GaHg2CuSe3S [Cc] by M06-SX → theoretical electronic band gap 0.71 eV
SnF4 [C2/c] by evGW0@PBEsol → theoretical electronic band gap 6.83 eV
L12 Pt3V by r2SCAN+SOC → theoretical electronic band gap 0.00 eV
GaAlLi2Te4 [Pc] by HSE06 → theoretical electronic band gap 2.61 eV
Mg3Al2P4 [C2/c] by HSE06 → theoretical electronic band gap 1.94 eV
W4CuAgGa2 [Pm], -1.5% biaxial strain in the (001) plane by HSE06 → theoretical electronic band gap 0.00 eV
Mg3Hg2SSe4 [R3m], ε_[0001] = +2.4%, uniaxial by HSEsol → theoretical electronic band gap 0.88 eV
InCo2Y2 [Immm] by BEEF-vdW → theoretical electronic band gap 0.00 eV
MoV2Te6 [C2/m] by HSE06+D3(BJ) → theoretical electronic band gap 0.00 eV
NbZrHfSb [I4/mmm] by HISS → theoretical electronic band gap 0.00 eV
CoRhCaP2 [I-4m2], +0.75% equibiaxial strain in (100) by N12 → theoretical electronic band gap 0.00 eV
WHfSi [P-62m] by GGA-PBEsol → theoretical electronic band gap 0.00 eV
Ag2MgGeSe4 [Aem2] by revM11 (remark: doubtful) → theoretical electronic band gap 1.17 eV
BiGaIn6 [P4/mmm], +3% equibiaxial strain in (100) by LAK → theoretical electronic band gap 0.00 eV
CoTaZrSi2 [I-4m2] by HSE06 → theoretical electronic band gap 0.00 eV
Ni5Nb2Ta2 [Immm], lattice parameters set to Ta2Nb2Ir5 values by HSE12 → theoretical electronic band gap 0.00 eV
Ag3GeS4 [Pmn21], ε_[001] = +1%, uniaxial by r2SCAN-L → theoretical electronic band gap 0.00 eV
NiK2H4 [I4/mmm], +0.75% shear, axes [001] and [100] by HSE06 → theoretical electronic band gap 3.15 eV
HgNa4P2 [R-3m], ε_[0001] = -0.75%, uniaxial by LDA → theoretical electronic band gap 0.83 eV
RhNi3Al4 [P4/mmm] by r²SCAN → theoretical electronic band gap 0.00 eV
stannite-type SnMnCu2S4, ε_[001] = -0.5%, uniaxial by LDA → theoretical electronic band gap 0.00 eV [experimental value: unstrained SnMnCu2S4 (stannite, I-42m): band gap 1.59 eV (direct)]
ZrHf4S10 [C2/m], +3% shear, axes [010] and [001] by HSE06+D3(BJ) → theoretical electronic band gap 1.74 eV
La2Te2S [R-3m], -1.5% equibiaxial strain in (0001) by HSE06+D3 → theoretical electronic band gap 1.58 eV
Al3Ni4W [I4/mmm], lattice parameters set to WRu4Al3 values by HSE06 → theoretical electronic band gap 0.00 eV